Compound; Space group; Case; Theory; Result
O₂RbSc; P6₃/mmc, no. 194; -2% uniaxial strain along [1-100]; HSE06; "calculated smallest direct gap 5.505 eV; energy relative to the unstrained cell 3.813 meV/atom; uniaxial stress, positive in tension -4.205 GPa"
Al₂GaP₃; P3m1, no. 156; at 0.5 GPa; HSE06; calculated smallest direct gap 3.078 eV
ZnCdHg2Te4; P-42m; -; HISS; calculated smallest direct gap 1.106 eV
CaCdP₄Sn₂; I4̄, no. 82; -; PBEsol; calculated smallest direct gap 0.755 eV